[ωB97M-V without VV10//ωB97X-D3(BJ)] gaseous TiCl3(NEtMe), name: trichloro(ethylmethylamido)titanium (remark: not checked against measurements): isotropic static electronic polarizability = 18.9 Å^3
[ωB97M-V without VV10//ωB97X-D3(BJ)] gaseous Te(iPr)2, name: diisopropyltellurium (remark: not checked against measurements): isotropic static electronic polarizability = 17.9 Å^3
[ωB97M-V without VV10//ωB97X-D3(BJ)] gaseous HfCpCl3, name: trichloro(cyclopentadienyl)hafnium (remark: not checked against measurements): isotropic static electronic polarizability = 19.1 Å^3
[ωB97M-V without VV10//ωB97X-D3(BJ)] gaseous Cu(nacnac)(CO), name: carbonyl(N,N'-dimethyl-2,4-pentanediiminato)copper (remark: not checked against measurements): isotropic static electronic polarizability = 22.4 Å^3
[ωB97M-V without VV10//ωB97X-D3(BJ)] gaseous HfCl3(OiPr), name: trichloro(isopropoxo)hafnium (remark: not checked against measurements): isotropic static electronic polarizability = 18.2 Å^3
[ωB97M-V without VV10//ωB97X-D3(BJ)] gaseous La(iPr-fmd), name: (N,N'-diisopropylformamidinato)lanthanum (remark: not checked against measurements; a ground state's spin is unsure): isotropic static electronic polarizability = 45.6 Å^3
[ωB97M-V without VV10//ωB97X-D3(BJ)] gaseous Hf(OiPr)3, name: triisopropoxohafnium (remark: not checked against measurements): isotropic static electronic polarizability = 26.8 Å^3
[ωB97M-V without VV10//ωB97X-D3(BJ)] gaseous InCl(AsH3), name: (arsine)chloroindium (remark: not checked against measurements): isotropic static electronic polarizability = 14.4 Å^3
[ωB97M-V without VV10//ωB97X-D3(BJ)] gaseous AlMe3(CO), name: carbonyltrimethylaluminium (remark: not checked against measurements): isotropic static electronic polarizability = 12.0 Å^3
[ωB97M-V without VV10//ωB97X-D3(BJ)] gaseous ZrS2, name: zirconium disulfide (remark: not checked against measurements): isotropic static electronic polarizability = 13.4 Å^3
[ωB97M-V without VV10//ωB97X-D3(BJ)] gaseous MoCp2F, name: bis(cyclopentadienyl)fluoromolybdenum (remark: not checked against measurements): isotropic static electronic polarizability = 20.4 Å^3
[ωB97M-V without VV10//ωB97X-D3(BJ)] gaseous In(CF3)3, name: tris(trifluoromethyl)indium (remark: not checked against measurements): isotropic static electronic polarizability = 12.1 Å^3
[ωB97M-V without VV10//ωB97X-D3(BJ)] gaseous PtCl4, name: platinum tetrachloride (remark: not checked against measurements): isotropic static electronic polarizability = 21.9 Å^3
[ωB97M-V without VV10//ωB97X-D3(BJ)] gaseous IrCp(NMe3), name: (cyclopentadienyl)(trimethylamine)iridium (remark: not checked against measurements): isotropic static electronic polarizability = 21.2 Å^3
[ωB97M-V without VV10//ωB97X-D3(BJ)] gaseous Ge(CH2SiMe3)Cl3, name: trichloro(trimethylsilylmethyl)germane (remark: not checked against measurements): isotropic static electronic polarizability = 21.5 Å^3
[ωB97M-V without VV10//ωB97X-D3(BJ)] gaseous InMeI, name: iodo(methyl)indium (remark: not checked against measurements): isotropic static electronic polarizability = 14.6 Å^3
[ωB97M-V without VV10//ωB97X-D3(BJ)] gaseous TeCl(NMe2), name: chloro(dimethylamido)tellurium (remark: not checked against measurements): isotropic static electronic polarizability = 13.3 Å^3
[ωB97M-V without VV10//ωB97X-D3(BJ)] gaseous AlHEt, name: ethylhydridoaluminium (remark: not checked against measurements): isotropic static electronic polarizability = 10.3 Å^3
[ωB97M-V without VV10//ωB97X-D3(BJ)] gaseous CHBrI2, name: bromodiiodomethane (remark: not checked against measurements): isotropic static electronic polarizability = 15.3 Å^3
[ωB97M-V without VV10//ωB97X-D3(BJ)] gaseous BMe2(PH3), name: dimethyl(phosphine)boron (remark: not checked against measurements): isotropic static electronic polarizability = 11.6 Å^3
[ωB97M-V without VV10//ωB97X-D3(BJ)] gaseous Ru(C2H4)(CO)4, name: tetracarbonyl(ethylene)ruthenium (remark: not checked against measurements): isotropic static electronic polarizability = 18.0 Å^3
[ωB97M-V without VV10//ωB97X-D3(BJ)] gaseous SiCl(OEt), name: chloro(ethoxo)silicon (remark: not checked against measurements): isotropic static electronic polarizability = 10.8 Å^3
[ωB97M-V without VV10//ωB97X-D3(BJ)] gaseous HfCl(OMe)3, name: chlorotrimethoxohafnium (remark: not checked against measurements): isotropic static electronic polarizability = 16.0 Å^3
[ωB97M-V without VV10//ωB97X-D3(BJ)] gaseous AlBr3(OMe2), name: tribromo(dimethyl ether)aluminium (remark: not checked against measurements): isotropic static electronic polarizability = 17.4 Å^3
[ωB97M-V without VV10//ωB97X-D3(BJ)] gaseous Co(SiH3)(CO)2, name: dicarbonyl(silyl)cobalt (remark: not checked against measurements; a ground state's spin is unsure): isotropic static electronic polarizability = 14.3 Å^3
[ωB97M-V without VV10//ωB97X-D3(BJ)] gaseous HfMe2, name: dimethylhafnium (remark: not checked against measurements; the spin-orbit correction may lower a closed shell slightly too much): isotropic static electronic polarizability = 15.6 Å^3
[ωB97M-V without VV10//ωB97X-D3(BJ)] gaseous Zn(SiCl3)Cl, name: chloro(trichlorosilyl)zinc (remark: not checked against measurements): isotropic static electronic polarizability = 15.9 Å^3
[ωB97M-V without VV10//ωB97X-D3(BJ)] gaseous SnCl2(NMe2), name: dichloro(dimethylamido)tin (remark: not checked against measurements): isotropic static electronic polarizability = 16.3 Å^3
[ωB97M-V without VV10//ωB97X-D3(BJ)] gaseous Ru(CO)4(CNMe), name: tetracarbonyl(methyl isocyanide)ruthenium (remark: not checked against measurements): isotropic static electronic polarizability = 20.0 Å^3
[ωB97M-V without VV10//ωB97X-D3(BJ)] gaseous WFCl3, name: trichlorofluorotungsten (remark: not checked against measurements): isotropic static electronic polarizability = 12.7 Å^3
[ωB97M-V without VV10//ωB97X-D3(BJ)] gaseous Ir(CO)3(NO), name: tricarbonyl(nitrosyl)iridium (remark: not checked against measurements): isotropic static electronic polarizability = 15.0 Å^3
[ωB97M-V without VV10//ωB97X-D3(BJ)] gaseous SiPhCl2, name: dichloro(phenyl)silicon (remark: not checked against measurements): isotropic static electronic polarizability = 19.1 Å^3